Calculated properties

With WC, we obtain for a Be dopant on a Si site (Be_Si) in ε-cobalt monosilicide (Be doping level: 25%) (remark: doubtful: the moment doesn't fit the electron count, so bands are partly filled on this k-mesh) a calculated highest occupied to lowest unoccupied eigenvalue gap of 0.000 eV.
With r²SCAN, we obtain for a neutral In antisite on the Pt site (In_Pt) (next to 4 In and 8 Pt) in InPt6W (P4/mmm) (supercell size: 32 atoms) an average nearest-neighbor outward relaxation at the defect site of 0.023 angstrom and a maximum host-atom displacement of 0.118 angstrom.
Calculations on GePdY2 (P21/m) with PET-MAD-S 1.6 (machine-learned potential) yield an isotropic shear modulus μ (Hill approximation) of 39.32 GPa, a Hill Young's modulus EH of 101.8 GPa, a ν_VRH of 0.295, a longitudinal acoustic velocity (polycrystalline average) of 4.576 km/s, a polycrystalline transverse sound velocity of 2.467 km/s and an elastic Debye temperature θD of 288.6 K.
With r²SCAN, we obtain for AsBeMgP3Si2 (P1) a polycrystalline transverse sound velocity of 4.246 km/s and an elastic Debye temperature θD of 523.5 K.
With PBEsol, we obtain for MoNi2 (001) (Cmcm) (6.2 Å thick film) a vacuum work function of 4.99 eV.
With r²SCAN, we obtain for a Li dopant on a Pd site (Li_Pd) in Al2Cu2IrPdTi2 (P-4m2) (1/4 substitution) a substitution energy of 1.91 eV.
With vdW-DF-cx, we obtain for Cl7FGe2Sn (Cm) an average volume per atom of 24.4 A^3/atom.
Calculations on CuHfSi2 (P4/nmm) with HSE06 yield an electronic DOS in a window of about ±0.2 eV centered on the Fermi energy of 0.294 states/eV per atom.